First-principles data

Crystal	Space group	System	Method	Result
Cr2AgS4	C2/m	-	r2SCAN meta-GGA	calculated band gap 0.00 eV
C40 chromium disilicide	P6222	substitutional gold impurity at the chromium site, 1 of 9 replaced	optB86b-vdW	net spin moment of the cell 0.975 μB; largest spin moment on one atom 0.351 μB
η2-AlCu	-	substitutional palladium impurity at the aluminum site (next to 5 Al and 6 Cu), 1 of 15 replaced	mBEEF	density of states within about 0.4 eV of the Fermi level 0.221 states/eV per atom
γ-SrRh2As2	-	substitutional lead impurity at the arsenic site, 1 of 10 replaced	r2SCAN meta-GGA	density of states within about 0.4 eV of the Fermi level 0.623 states/eV per atom
YRh4Ge2(001) surface	P42/mnm	t_film = 9.6 Å	HISS	work function 4.42 eV
Y3Ag3Si2Ge	P31m	As substituting for Si, 1 in 6	HSEsol	density of states within about 0.4 eV of the Fermi level 0.154 states/eV per atom
Y3NbRu4	P4/mmm	neutral ruthenium vacancy defect (9-fold site), 32 atoms per supercell, pure elements as reference	SevenNet-l3i5 (machine-learned potential)	formation energy 1.25 eV
Hf2Ti3CN4	I4mm	-	DFT (PBEsol)	formation energy -1.75 eV per atom
CoPdSi4	R-3m	-	r2SCAN meta-GGA	density of states within about 0.2 eV of the Fermi level 0.172 states/eV per atom
Ga8Te3Se3S2	Cm	neutral sulfur vacancy defect (site 1 of 2), 32-atom host supercell	HSE06+D3(BJ)	calculated widest gap near the Fermi level 1.162 eV; calculated gap between filled and empty levels 1.162 eV
ruthenium dioxide (RuO2)	P42/mnm	substitutional rhodium impurity at the ruthenium site, 1 of 8 replaced	DFT (PBEsol)	lattice constant a 4.468 Å; lattice constant c 3.090 Å; mean distance from the doped site to its 6 nearest neighbours 1.990 Å; change in volume per atom 0.010 %
SrPdAg4	F-43m	neutral silver vacancy defect, 24 atoms per supercell, pure elements as reference	DFT (PBEsol)	formation energy 0.77 eV